Computed values

* Y4CrOS6 in Pmn21, (110) surface, ending in half a plane of Cr over 2 S, from the bulk band edges: DFT (r2SCAN) electron affinity (EA) 3.89 eV
* bulk 2H-MoS2, diffusion of interstitial fluorine, 1- charge state: RPA+ on HSE06's orbitals (remark: r2SCAN's barrier changed by -0.11 eV from the smaller supercell to the larger, so it may not be converged in the cell's size; The program warned of gap_may_close; this method missed its lab check) Em in the (0 0 1) plane 1.16 eV
* silver magnesium indium selenide AgMg₂InSe₄ in I4̄2m, Sm at the Ag position: r2SCAN+rVV10 with HSE06 band edges (remark: further charges may be stable; 4f levels left out) (2+/0) charge transition level above the VBM 1.81 eV, (2+/0) charge transition level below the CBM 0.41 eV
* CaFeF5 in P2_1/c, monoclinic, Ca/Fe site exchange, charge: 0: r2SCAN+U formation energy of a pair of neighbouring anti-site defects 1.60 eV
* K2Y4Cu4Se9 in C2/m, (100) surface, ending in half a plane of Se over K, from the bulk band edges: hybrid DFT (HSE06) electron affinity (EA) 3.12 eV
* MgGaF5 in C222_1, orthorhombic, (0 0 1) surface plane, terminated by half a layer of F over F, from the bulk band edges: DFT (r2SCAN) ionization potential (IP) 10.82 eV
* MoO2(NO3)2 in P21/c, (001) surface, ending in O over N, from the bulk band edges: r2SCAN+rVV10 ionization potential (IP) 8.63 eV
* TbRu2Ge2 in I4/mmm, (103) surface, ending in Ru over Ge: DFT (r2SCAN) outward displacement of the outermost Ru atoms relative to the slab centre -0.13 angstrom
* alpha-quartz SiO2, arsenic–vacancy complex (As_{Si}–V_{O}): DFT (r2SCAN) (remark: the host may rearrange around As_Si–v_O(+1)) (+/0) charge transition level above the VBM 4.02 eV
* NbAs in P-6m2, hexagonal, neutral niobium vacancy (V_{Nb}), Nb-rich: DFT (r2SCAN) formation energy of the unrelaxed defect 3.96 eV, total moment difference (final − initial) 0.0 μB
* Zn3BeO4 in Pmn2_1, orthorhombic, oxygen vacancy (V_{O}), site 4b at 0.22 0.68 0.6: hybrid DFT (HSE06) (remark: further charges may be stable) (2+/0) charge transition level above the VBM 1.95 eV, (2+/0) charge transition level below the CBM 1.54 eV
* Zn2NiO4 in Imma, orthorhombic: DFT (r2SCAN) calculated energy gap 0.00 eV
* zinc-blende BP, aluminum replacing boron (Al_{B}), in the growth that favours it most: r2SCAN with HSE06 band edges formation energy (charge 0, Fermi level at VBM) 2.59 eV
* antifluorite Mg2Ge, vacancy-mediated magnesium self-diffusion, ion charge: 2, path: the easiest: HSE06 on a learned potential's paths diffusion barrier 0.48 eV
* LaB2C2 in P4/mbm, tetragonal, neutral boron vacancy (V_{B}), B-rich: DFT (r2SCAN) defect formation energy 3.12 eV
* MgZnTe2 in I-42d, tetragonal, (1 0 2) surface plane, terminated by Te over Mg2Zn2Te2: r2SCAN+rVV10 average surface stress (fxx + fyy)/2 (positive in tension) 0.3 N/m